Computed values

rev-vdW-DF2 run on Sc(CH3NC(CH3)NCH2)Cp2 adsorbed on Sc/Si-terminated ScSi(010) (axes c < a < b) (remark: the program warned about an electronic state) finished: longest C-N bond length in the adsorbate = 1.47 Å, longest Sc-C bond length in the adsorbate = 2.75 Å, longest C–C bond in the adsorbed species = 1.50 Å, intramolecular Sc–H bond length of the adsorbed species = 2.19 Å
rev-vdW-DF2 run on Al(iPr-amd)Cl adsorbed on Al/Ni-terminated NiAl(110), iPr-amd: N,N'-diisopropylacetamidinate finished: longest C-N bond length in the adsorbate = 1.46 Å, intramolecular Al–Cl bond length of the adsorbed species = 2.27 Å
rev-vdW-DF2 run on Al(dmap)I adsorbed on Al-terminated θ-CuAl2(001), dmap: 1-dimethylamino-2-propoxide finished: longest C-N bond length in the adsorbate = 1.49 Å, intramolecular Al–I bond length of the adsorbed species = 2.61 Å
rev-vdW-DF2 run on Mo(CH3NCH2)(N(CH3)2) adsorbed on Mo(110) finished: longest C-N bond length in the adsorbate = 1.48 Å
rev-vdW-DF2 run on Ta((CH3)3CN)(CH3NCH2)(N(CH3)2)2 adsorbed on Si-terminated TaSi2(10-12) finished: longest C-N bond length in the adsorbate = 1.50 Å, longest C–C bond in the adsorbed species = 1.54 Å